DFT results

monoclinic Cl₄ErNa (P2/c, monoclinic) by r2SCAN and r2SCAN+rVV10 → maximum polar-mode LO frequency ω_LO 315 cm⁻¹
PS3F (Pc) by r2SCAN and r2SCAN+rVV10 → maximum polar-mode LO frequency ω_LO 879 cm⁻¹